Calculated properties

[PET-OMat-S (machine-learned potential)] Pd4Cu (I4/mmm), (110) surface, 7.7 Å film: surface energy σ = 1.52 J m-2